Task: estimate the r2SCAN+rVV10 result for HNEtMe adsorbed on bare W(110) (molecular adsorption, coverage 0.88 nm⁻²).
Answer: net Bader charge of the adsorbate 0.01 e and adsorption-induced work function change -1.09 eV

Task: estimate the DFT-HSE06 result for a substitutional Hf impurity at the Ga site in IGZO (P2/m) (cation-ordered cell, minimum-energy defect configuration for every charge state) (remark: not checked against measurements).
Answer: P$_{min}$ (q = +1, E$_F$ at VBM), lowest principal value of the elastic dipole tensor P$_{ij}$ (P > 0 for expansion) 8.0 eV, median eigenvalue of P$_{ij}$ for q = +1 and E$_F$ = E$_v$ (positive = lattice expansion) 8.1 eV and largest eigenvalue of the defect force-dipole tensor at charge +1, with the Fermi level at the valence band edge (positive when the defect expands the lattice) 15.9 eV

Q: What does HSE06-D3//r2SCAN+rVV10 give for adsorbed WF$_6$ on fluorinated monoclinic-phase HfO$_2$(001) with a bridging F density of 7.6 nm⁻² (molecular adsorption, coverage 0.95 nm⁻²) (remark: not checked against measurements; one of several forms of this termination; the surface is metastable, as it has a lower form)?
A: The adsorbate binding energy E$_b$ (more negative = stronger binding) is -1.30 eV.

Task: estimate the DFT-HSE06 result for a substitutional Ta impurity at the Al site in zincblende aluminum arsenide (F$\bar{4}$3m).
Answer: highest stable charge q 2 e and lowest stable charge state 0.00 e

Task: estimate the DFT-r2SCAN result for a freestanding 1.12-nm-thick (110)-oriented thin film of molybdenum (Im$\bar{3}$m) (5 atomic layers thick, top surface covered by an ordered nitrogen overlayer at 7.1 atoms nm⁻², T = 300 K, current ∥ [1$\bar{1}$$\bar{1}$]) (remark: not checked against measurements).
Answer: ballistic conductance per unit width at E − E$_F$ = -0.2 eV 14.4 G₀/nm, ballistic conductance per unit width at E − E$_F$ = -0.1 eV 14.6 G₀/nm, ballistic conductance per unit width at E − E$_F$ = +0.1 eV 12.2 G₀/nm and ballistic conductance per unit width at E − E$_F$ = +0.2 eV 13.4 G₀/nm

Task: estimate the DFT-r2SCAN result for a Be interstitial in diamond (carbon) (lowest-energy structure on the migration pathway) (remark: this method missed its lab check).
Answer: charge-state +2 relaxation volume, Fermi level pinned to the valence band edge 6.4 Å3 and V$_{rel}$ (q = +2, E$_F$ = CBM) 8.0 Å3

Q: What does transition-state theory on optB88-vdW//r2SCAN+rVV10 give for the reaction O-[C4H12NSi]* + Ru(EtCp)(NC4H4) → O-Ru(NC4H4)* + [C4H12NSi]EtCp (Ru(EtCp)(NC4H4) = (ethylcyclopentadienyl)(pyrrolyl)ruthenium) at a full inhibitor layer of bis(dimethylamino)dimethylsilane (bound by SiMe2(NMe2)2 + H* → SiC4H12N* + C2H7N; 2.1 per nm²), less one molecule per cell, on a-SiO$_2$ (4.1 OH/nm²) (10 Pa gas pressure, 1.45 nm² cell) (remark: not checked against measurements; from a constrained structure, not a true saddle; one patch of a glass that a learned potential made; the reference layer relaxed to a lower form; the slab has a lower form; with estimated vibrations)?
A: The log10 of the first-order rate constant for reaction of the adsorbed species, in s⁻¹, at 250 °C is -35.5.

Q: What does HSE06-D3(BJ)//r2SCAN+rVV10 give for the reaction Mo(CO)6 → Mo(CO)5* + CO on H/4H-SiC(0001) (one H on every first-layer Si) (lateral cell area: 0.98 nm²) (remark: r2SCAN+rVV10 missed its lab check on barriers; on the hexagonally stacked one of this polytype's two terraces; the saddle may be that of another motion)?
A: The activation energy from the adsorbed state is 1.47 eV and the apparent activation energy relative to the separated reactants is 1.04 eV.

Q: What does r2SCAN-D4//ωB97X-D3(BJ) give for the gas-phase dissociation Me2SO2 → CH3SO2CH2 + H (parent molecule: dimethyl sulfone) (remark: not checked against measurements)?
A: The bond cleavage energy at 0 K is 4.21 eV.

Q: What does DFT-r2SCAN give for interstitial S in Pd (Fm-3m) (most stable site, S next to 6 Pd) (remark: run without spin, though r2SCAN would give the crystal moments; rough, from a coarse k-mesh)?
A: The Ω$_{rel}$ is 20.0 Å3.

Task: estimate the PBEsol + transition-state theory with r2SCAN vibrations result for the Pt adatom on the Pt-terminated (101) surface of I4/mmm Pt$_2$Si (most stable termination, unreconstructed) (remark: the same calculation in r2SCAN missed its lab check on pure metals' adatoms; this ideal face wouldn't be stable in equilibrium).
Answer: log10[D$_d$ (cm²/s)] across [010] at T = 300 °C -7.4, log10 [δ_sD_s (cm³/s)] across [010], 100 °C, stoichiometric compound -37.0, log10 [δ_sD_s (cm³/s)] across [010], 300 °C, stoichiometric compound -27.3 and log10 [δ_sD_s (cm³/s)] across [010], 400 °C, stoichiometric compound -24.6

Task: estimate the ωB97M-V//ωB97X-D3(BJ) result for gaseous IrCp(CO)(PF3) (name: carbonyl(cyclopentadienyl)(trifluorophosphine)iridium).
Answer: proportion of C 2p character in the extra electron's orbital in the optimised anion structure 33 %, proportion of Ir 5d character in the extra electron's orbital in the optimised anion structure 30 %, proportion of P 3s character in the extra electron's orbital in the optimised anion structure 10 %, proportion of O 2p character in the extra electron's orbital in the optimised anion structure 5 %, proportion of P 3p character in the extra electron's orbital in the optimised anion structure 4 % and excess-electron orbital weight outside the occupied free-atom shells (relaxed anion) 8 %

Task: estimate the ωB97M-V/SMD//B3LYP-D4 result for the second transition state in the aqueous cleavage of the Si-Ge bond of SiH2(GeH3)-GeH3 (a cluster model of SiGe) by water (3 further explicit waters, in pure water, associative path; at this point: Si-Ge breaks).
Answer: Wiberg index of the scissile Si–Ge bond to the leaving group 0.37, q$_{IAO}$(central Si) 0.75 e and q$_{IAO}$(leaving Ge) -0.26 e

Task: estimate the PBE0-D3(BJ)//ωB97X-D3(BJ) result for electron-impact dissociative attachment of ZnCl(O$_2$CH) gas forming Zn(O$_2$CH) and Cl⁻ (remark: not checked against measurements).
Answer: reaction threshold energy from thermochemistry at 0 K 0.81 eV

Task: estimate the DFT-HSE06 result for polar orthorhombic (Pca21) ZrO2 with Mo on 12.5% of the cation sites and compensating vacancies on 6.25% of the cation sites (stress-free, one quasi-random Zr26Mo4O64 cell, single domain, axis 1 the long one and 3 along the polarization as counted from fluorite) (remark: not checked against measurements; the polar phase is strongly distorted; functionals disagree widely).
Answer: piezoelectric coefficient e$_{33}$ -0.39 C m⁻²

Q: What does PBEsol ΔSCF on HSE06 geometries give for a Si atom (bonded to 3 O at 1.62 to 1.68 Å and 1 N at 1.75 Å; 4.4 Å from the defect's centre; 2.8 Å into the amorphous Si4O5N2 from the interface) at interstitial H (charge +1; 4.9 Å into the amorphous Si4O5N2 from the interface) in a stack of Si$_4$O$_5$N$_2$-covered Si(001) (remark: atoms' shifts narrowly missed their lab check; one small model of the interface; the frozen core made Si's shifts 12% too large in test molecules)?
A: The Si 2p binding energy shift with respect to the same atom without the defect is 0.39 eV, the initial-state component of the Si 2p CLS vs. the same atom in the defect-free cell is 0.39 eV and the final-state relaxation contribution to the Si 2p BE shift vs. the same atom with no defect is 0.00 eV.

Task: estimate the LAK on r2SCAN geometries result for a Zn atom (bonded to 3 O at 1.87 to 2.00 Å) in In-Ga-Zn oxide (amorphous, 1:1:4 metal atomic ratio) (pristine, quenched model 1) (remark: such values missed their lab check; a learned potential made the glass).
Answer: ⁶⁷Zn quadrupole coupling constant (C_Q) 47.5 MHz

Task: estimate the HSE06 on r2SCAN geometries result for a Zn atom (bonded to 5 O; to 4 O without the defect; 3.52 Å from the defect) at an O vacancy (charge 0; the missing O was bonded to 1 In and 3 Zn; nearest metals Zn at 1.7 Å, In at 1.9 Å, Zn at 2.1 Å, Zn at 2.4 Å and Zn at 3.2 Å) in amorphous oxide of In and Zn in the atomic ratio 1:3 (remark: such values missed their lab check; a learned potential made the glass; it may ionize in a larger cell).
Answer: ⁶⁷Zn quadrupole coupling constant (C_Q) 22.8 MHz

Q: What does RPBE//rev-vdW-DF2 give for the reaction Ni(CH3NC(CH2)NCH3)(Me-amd)* → Ni(Me-amd)* + CH3NC(CH2)NCH3* on Si-terminated NiSi2(111) (Me-amd: N,N'-dimethylacetamidinate) (remark: this method puts whole depositions too far uphill)?
A: The reaction energy at infinite separation of the adsorbed species is -1.20 eV.

Task: estimate the DFT-HSE06 result for Li migration by the interstitial mechanism in zinc-blende GaAs (F-43m) (path: the lowest for long-range travel, charge +1).
Answer: migration energy 0.52 eV

Q: What does DFT-r2SCAN give for R3m-structured InGaZnO$_4$ with 7.7×10²⁰ W atoms per cubic centimeter in place of 6.25% of its In atoms (crystal with Ga and Zn in separate layers, periodic array of neutral dopants, at the undoped r2SCAN lattice, site symmetry 3m, no spin-orbit coupling) (remark: the same calculation in HSE06 missed its lab check; dopant states pin the Fermi level, so the carrier count is an estimate)?
A: The BM shift (undoped host, RBA, same electron density n) is 0.727 eV, the optical effective mass of the undoped host in the rigid-band approximation at the same electron concentration is 0.342 m_e and the unscreened free-carrier plasma energy from rigid filling of the undoped host's conduction bands to the same electron concentration is 1.29 eV.

Task: estimate the PBE0-D3(BJ)//ωB97X-D3(BJ) result for the gas-phase dissociative ionization e⁻ + AlBr3(OMe2) → AlBr2(OMe2) + Br⁺ + 2 e⁻ (remark: not checked against measurements).
Answer: reaction threshold energy from thermochemistry at 0 K 16.19 eV

Q: What does r2SCAN+rVV10 give for an unsupported 8-cation-layer (011) slab cleaved from ferroelectric o-ZrO$_2$ (Pca21) (polar axis ∥ c, surface O-to-F exchange (2 F per O) at a coverage of 2 exchanged O per 38 Å² on each face) (remark: not checked against measurements; it may have no barrier to the lower form; only metastable)?
A: The average bond length of 3-fold coordinated O at the positive polar surface is 2.09 Å and the mean Bader charge q$_B$ of μ_3-O at the surface on the positive side of the polarization is -1.30 e.

Task: estimate the RPBE//rev-vdW-DF2 result for CH$_2$CCHCH_ad → CH$_2$CCHC_ad + H_ad on PtSi (011) (Si-terminated, axes b < a < c).
Answer: activation energy from the adsorbed reactant 2.48 eV